First-principles data

Calculations on the (100) surface of ScHfTaO6 (space group P4_2nm, tetragonal) (film 9.6 angstroms in thickness) with HSE yield an IP of 8.85 eV.